Computed values

According to PBEsol ΔSCF on r2SCAN+rVV10 geometries, a surface Hf atom (bonded to 6 O, and to N of the adsorbate; 1.5 Å below the adsorbate-free surface's top heavy atom; one of 2 alike) beside intact adsorbed SiH2(NHtBu)2 on surface-hydroxylated m-HfO₂(-111) (2.3 OH_t and 2.3 OH_br per nm²) (0.76 nm⁻² coverage) (remark: its lab check passed, but had no case like this; less sure for a transition metal in a compound) has a Hf 4f7/2 relative binding energy (substrate line set to zero) of -0.05 eV. According to ωB97M-V/C-PCM//B3LYP-D4, the Ti-O cleavage reaction in the wet etch of Ti silicate by aqueous HF₂⁻ (model cluster Ti(OH)₃-OSi(OH)₃) (pathway with the entering group first bound to the metal, at 1 M etchant with 3 more explicit waters) (remark: this method missed its lab check; the change with temperature is unreliable; the metal has fewer neighbors than in many solids, so may react far more easily than its film; the metal may hold too few waters; ωB97M-V's barriers on metals are below measured ones; forms with a further bridge, which can be much lower, were left out) has a log₁₀(k_TST/s⁻¹) per bond (80 °C, [etchant] = 1 M) of 4.8. According to r2SCAN+rVV10, ytterbium-doped wurtzite GaN (25% of cation sites) (zero external stress, single Ga₃₆Yb₁₂N₄₈ SQS cell, concerted ferroelectric switching via layered hexagonal geometry) (remark: not checked against measurements) has a switching barrier E_b of 299.8 meV per formula unit, an end-point energy difference of the switching path (final minus initial) at fixed dopant arrangement of 7.6 meV per formula unit and a switched charge density along c divided by two (P_s) of 115.8 μC/cm². At the LAK with a full core hole on r2SCAN geometries level, an O atom (neighbours Zn at 2.02 Å (which has 4 O), Zn at 2.04 Å (4 O), In at 2.06 Å (5 O), In at 2.16 Å (6 O)) in InGaZnO₄ with an amorphous structure (pristine, quenched model 4, 1 eV broadening, energies calibrated against the measured ZnO peak) (remark: not checked against measurements; a learned potential made the glass) shows an O K-edge absorption cross section at the 1st of 3 peaks of 0.98 Mb, an O K-edge XAS intensity at the top of peak 2 of 3 (as a cross section) of 0.79 Mb and a maximum cross-section of the 3rd of 3 peaks in the O K-edge absorption spectrum of 0.68 Mb. According to PBEsol, the B20 CoSi(001) / 7 atomic planes of N-terminated rock-salt TaN(111) / B20 CoSi(001) junction (stack listed bottom to top, 5:12:5 surface unit cells, maximum strain 2.7%, twist between close-packed rows of successive crystals 7° then 7°) (remark: the same calculation in r2SCAN missed its lab check; an idealized interface; a layer is distorted or partly rebuilt; a lower structure may exist) has a work of adhesion (between the lower CoSi and the TaN) of 0.92 J/m² and an adhesive work between TaN and the CoSi above it of 1.75 J/m2. At the HSE06 + Boltzmann transport with a constant mean free path level, hexagonal Ni₃Hf [No. 194] (at the r2SCAN equilibrium geometry) (remark: not checked against measurements) shows a transverse orbital magnetoresistance ratio averaged over three axes for field times mean free path of 100 T nm of 1.3 %, a transverse orbital magnetoresistance ratio averaged over three axes for field times mean free path of 1000 T nm of 49 %, a longitudinal orbital magnetoresistance Δρ/ρ at Bℓ = 100 T nm, averaged over three axes of 0.34 % and a longitudinal orbital magnetoresistance Δρ/ρ at Bℓ = 1000 T nm, averaged over three axes of 7.8 %. At the HSE06 level, a Cl substitutional on Se in triclinic ordered GeSe₀.₇₅S₀.₂₅ [No. 2] (ordered-alloy cell, site 2i, Ge coordination number 3, mean interatomic distance to these Ge atoms 2.56 Å) (remark: this method missed its lab check) shows a most positive thermodynamically stable charge state of 1 e and a lowest thermodynamically stable charge state of -1 e. According to transition-state theory on rev-vdW-DF2//r2SCAN+rVV10, the reaction O-H* + MoO2Cl2 → O-MoO2Cl* + HCl at a full inhibitor layer of pivalic acid (bound by tBuCOOH + OH* → C5H9O2* + H2O; 2.8 per nm²), less one molecule per cell, on a-SiO₂ with an OH site density of 4.1 sites/nm² (1.45 nm² slab cell, gas phase at 10 Pa) (remark: not checked against measurements; one patch of a glass that a learned potential made; the slab has a lower form; with estimated vibrations) has an Arrhenius parameter E_a for the rate constant from the adsorbed state at 400 °C of 0.72 eV, a log10 k_fwd (k_fwd in s⁻¹, adsorbed reactant) at 400 °C of 7.9, a decadic logarithm of the reverse reaction rate constant, k in s⁻¹, at 400 °C of 10.9 and a log10 γ (γ = reaction probability per collision) at 400 °C of -7.0. According to transition-state theory with Eckart tunneling on ωB97M-V//ωB97X-D3(BJ), the gas-phase reaction MoCl5 + SiH(OSiH3)3 → Mo(Si(OSiH3)3)Cl4 + HCl (second reactant: a molecular model of a hydride; surface modeled: silica) (remark: not checked against measurements; another of the model's groups binds in the highest saddle, which may lie too low) has a log10 of the ratio of reaction rate to collision rate at 100 °C in the high-pressure limit of -15.3, a log10 of the ratio of reaction rate to collision rate at 200 °C in the high-pressure limit of -13.5, a log10 of the ratio of reaction rate to collision rate at 300 °C in the high-pressure limit of -12.2 and a log10 of the ratio of reaction rate to collision rate at 400 °C in the high-pressure limit of -11.3. At the HSE06 (partly with r2SCAN force constants) + T-matrix and Boltzmann transport level, a N substitutional on O in wurtzite ZnO [No. 186] (q = -1, defect density 1×10²⁰ cm⁻³, RTA at 300 K, without phonon-carrier scattering) (remark: the same calculation in r2SCAN missed its lab check on dopants that give free carriers; the defect's scattering is probably a little low) shows a phonon frequency f_50 at 50% of the accumulated κ_ph of 2.1 THz and a phonon mean-free-path threshold below which 50% of heat conduction occurs of 170 nm. According to vdW-DF2, SiH3(NMe2) adsorbed on Ru(0001), with a full layer of H in fcc hollows (adsorbed as the whole molecule, 0.99 per square nanometre) has a shortest bond from adsorbate Si to surface Ru of 2.50 Å. At the r2SCAN ΔSCF level, a Hf atom (bonded to 7 O at 2.04 to 2.35 Å; 2.8 Å from the defect's centre; 3.5 Å into the amorphous HfO2 from the electrode's outer plane) at H on O's site (2.6 Å into the amorphous HfO2 from the electrode's outer plane) in a stack of TiN(001)/a-HfO₂/TiN(001) (+5.2 O/nm²) (remark: atoms' shifts narrowly missed their lab check; one small model of the interface; the stack has a lower, rebuilt form; atoms move off their sites; a final state screened by an electron from the metal, up to 1 eV under the poorly screened one; the frozen core made Hf's shifts 21% too large in test molecules) shows a Hf 4f BE shift vs. the same atom without the defect of -0.10 eV.